Simulation summary

compound  symmetry  theory  result
La4Ge5Si2  P2/m  DFT-r2SCAN  shear modulus 44.2 GPa; Young's modulus 110 GPa; Poisson ratio 0.25; density 6.17 g/cm³; hydrostatic bulk modulus 72.1 GPa; universal anisotropy index 0.49
MgPd3Au3  P63/m  DFT-r2SCAN  plasma frequency 4.65 eV; rms Fermi velocity 6.19 ×10⁵ m/s; resistivity times mean free path 16.5 ×10⁻¹⁶ Ω m²; lowest plasma frequency 3.88 eV; highest plasma frequency 5.90 eV; resistivity times mean free path along best axis 11.9 ×10⁻¹⁶ Ω m²
FeGeSbO6  P-31c  r2SCAN+U  bulk modulus 197 GPa
Zr3Ag  Imm2  DFT-r2SCAN  states at the Fermi level per eV per atom of its element (Zr 4d) 1.18; states at the Fermi level per eV per atom of its element (Ag 4d) 0.092
Rb3SiS3  C2/m  r2SCAN+rVV10  energy of formation -1.34 eV/atom
Hf6AlSn2  P-62m  DFT-r2SCAN  calculated band gap 0.00 eV
Ca2CrTaO6  C2/m  r2SCAN+U  electron mass (at 3° from the normal to the bc plane) 0.44 m_e; electron mass (along b) 1.3 m_e; electron mass (at 3° from c) 1.4 m_e
Ba2Cu3O4I2  I4/mmm  DFT-r2SCAN  net spin moment (with spin-orbit coupling) 0.93 μB per formula unit
ZrTi3S6  P-31c  DFT-r2SCAN  largest spin moment within a sphere 0.60 μB; best other order less best altermagnet -3.8 meV per magnetic atom
Ce6PuCoSn2  Fm-3m  DFT-r2SCAN  mean Bader basin volume (Ce) 23.2 Å³; mean Bader basin volume (Pu) 19.8 Å³; mean Bader basin volume (Co) 19.4 Å³; mean Bader basin volume (Sn) 41.9 Å³
C18H12ClN2O2Rh  P-1  DFT-HSE06  calculated band gap 2.69 eV
Ca3Y3MgS8  R-3m  DFT-r2SCAN  elastic constant (C11) 129 GPa; elastic constant (C12) 37.3 GPa; elastic constant (C13) 43.9 GPa; elastic constant (C33) 108 GPa; elastic constant (C44) 52.2 GPa; elastic constant (C14) -14.7 GPa